Computed values

Ni3Se4 (Fd-3m) by r²SCAN -> density 6.64 g/cm³, energy above competing phases -30 meV/atom, cohesive energy 3.81 eV/atom, states at Fermi level 0.51 per eV per atom [measured: density = 6.62 g/cm³ (trüstedite, calculated from X-ray cell)]
CuBeScTe3 (No. 160) by r²SCAN -> density 5.56 g/cm³, energy above competing phases 40 meV/atom, cohesive energy 3.82 eV/atom
MnCo4Cd (No. 216) by r²SCAN -> density 8.61 g/cm³, cohesive energy 3.80 eV/atom, states at Fermi level 0.70 per eV per atom
TlNbSe3 (No. 36) by r²SCAN -> density 6.39 g/cm³, energy above competing phases 54 meV/atom, cohesive energy 3.95 eV/atom, states at Fermi level 0.09 per eV per atom
Pb2CdF6 (P31c) by r²SCAN -> density 7.90 g/cm³, energy above competing phases 28 meV/atom, cohesive energy 3.84 eV/atom
Sr2MnReO6 (I4/mmm) by r²SCAN -> density 6.85 g/cm³, energy above competing phases 4 meV/atom, cohesive energy 5.64 eV/atom, states at Fermi level 0.20 per eV per atom
GdLuNi4 (No. 216) by r²SCAN -> density 10.64 g/cm³, energy above competing phases 5 meV/atom, cohesive energy 4.89 eV/atom, states at Fermi level 0.37 per eV per atom
RbBa2CrTe4Br (I4/mcm) by GGA-PBE -> density 4.84 g/cm³, energy above competing phases 126 meV/atom, cohesive energy 3.33 eV/atom, states at Fermi level 0.14 per eV per atom
RbSrCl3 (No. 62) by r2SCAN+rVV10 -> density 2.84 g/cm³, energy above competing phases 33 meV/atom, cohesive energy 4.00 eV/atom
Na2Sn2Te3 (No. 199) by r2SCAN+rVV10 -> density 5.25 g/cm³, energy above competing phases 52 meV/atom, cohesive energy 2.97 eV/atom
AlAsO4 (aluminum arsenate) (No. 109) by GGA-PBE -> density 4.91 g/cm³, energy above competing phases 74 meV/atom, cohesive energy 5.05 eV/atom [measured: AlAsO4 (trigonal, P3121): density = 3.25 g/cm³ (298 K)]
SrCa2Tl (No. 82) by r2SCAN+rVV10 -> density 4.12 g/cm³, cohesive energy 2.49 eV/atom
GdMg8Ag (No. 11) by r²SCAN -> density 3.34 g/cm³, energy above competing phases 60 meV/atom, cohesive energy 2.09 eV/atom, states at Fermi level 0.40 per eV per atom
UMnAl (No. 74) by r²SCAN -> density 10.20 g/cm³, cohesive energy 4.25 eV/atom [measured: UMnAl (MgZn2 type (C14), P63/mmc): density = 10.58 g/cm³ (X-ray density)]
AgV3Se6 (No. 162) by r2SCAN+rVV10 -> density 5.79 g/cm³, energy above competing phases 46 meV/atom, cohesive energy 4.16 eV/atom, states at Fermi level 0.38 per eV per atom
Ac2GeI2 (No. 166) by r2SCAN+D4 -> density 6.29 g/cm³, energy above competing phases -19 meV/atom
Cd2CrVO6 (No. 14) by r2SCAN+U -> density 6.68 g/cm³, energy above competing phases 94 meV/atom
Rb2NiBr6 (No. 225) by r2SCAN+rVV10 -> density 4.50 g/cm³, cohesive energy 2.78 eV/atom
(SOCl2)2(Cl2) (No. 2) by r2SCAN+D4 -> density 1.98 g/cm³
Mn5Fe3As4 (No. 111) by GGA-PBE -> density 7.57 g/cm³, energy above competing phases 26 meV/atom, cohesive energy 4.00 eV/atom, states at Fermi level 0.53 per eV per atom
KSbF6 (Cmcm) by GGA-PBE -> density 2.08 g/cm³, energy above competing phases 13 meV/atom, cohesive energy 3.85 eV/atom [measured: KSbF6 (cubic, Ia-3): density = 3.457 g/cm³]
WBe2C2 (No. 194) by r²SCAN -> density 9.26 g/cm³, energy above competing phases 11 meV/atom, cohesive energy 6.39 eV/atom, states at Fermi level 0.06 per eV per atom
RbNaCu6S4 (No. 2) by r²SCAN -> density 4.88 g/cm³, energy above competing phases 39 meV/atom, cohesive energy 3.62 eV/atom
CuCo3S4 (No. 121) by r²SCAN -> density 4.41 g/cm³, energy above competing phases 26 meV/atom, cohesive energy 4.19 eV/atom, states at Fermi level 0.43 per eV per atom
MgPdF6 (No. 2) by r2SCAN+rVV10 -> density 4.15 g/cm³, cohesive energy 3.79 eV/atom [measured: MgPdF6 (LiSbF6 type, R-3): density = 4.21 g/cm³ (X-ray)]
Ru3Nb3Te8 (No. 146) by r2SCAN+rVV10 -> density 7.33 g/cm³, energy above competing phases 83 meV/atom, cohesive energy 4.70 eV/atom, states at Fermi level 0.61 per eV per atom
Si (P42/ncm) by r²SCAN -> density 2.24 g/cm³, energy above competing phases 58 meV/atom, cohesive energy 4.61 eV/atom [measured: Si (diamond, Fd-3m): cohesive energy = 4.64 eV per atom; Si (phase not stated): density = 2.33 g/cm³ (77 K)]
MgAu4Sn5 (Cm) by r²SCAN -> density 9.92 g/cm³, cohesive energy 3.37 eV/atom, states at Fermi level 0.333 per eV per atom
MnNiCuGe (No. 216) by r²SCAN -> density 8.31 g/cm³, energy above competing phases 94 meV/atom, cohesive energy 4.06 eV/atom, states at Fermi level 0.34 per eV per atom
NbRh3 (No. 221) by r²SCAN -> density 11.53 g/cm³, cohesive energy 6.24 eV/atom, states at Fermi level 0.501 per eV per atom
ZnSb6O13 (No. 146) by r²SCAN -> density 5.89 g/cm³, energy above competing phases 65 meV/atom, cohesive energy 4.14 eV/atom
NaCaC2N (No. 6) by r²SCAN -> density 2.48 g/cm³, cohesive energy 5.05 eV/atom